1. Si(001)-(2×1):H surface with SB steps of the nonrebonded type, bare only at the reaction site, reaction Si2H6(g) → Si2H5* + H* (dissociative adsorption) at two neighbouring atoms of a step's edge (bare Si and bare Si), 4.73 nm² simulation cell: r2SCAN+rVV10 length of the newly formed Si-Si bond in the product 2.35 Å, length of the newly formed H-Si bond in the product 1.50 Å